Simulation summary

Task: estimate the r2SCAN result for an O vacancy with added N near the interface of amorphous Al2O3 on bixbyite In2O3(001) (0.1 Å into the amorphous Al2O3 from interface 1) (remark: one site in one model; one charge is only metastable; includes a wider rearrangement of the stack; the same calculation in HSE06 missed its lab check).
Answer: (+2/+1) charge-transition level measured from the valence-band top of bixbyite In$_{2}$O$_{3}$ 2.09 eV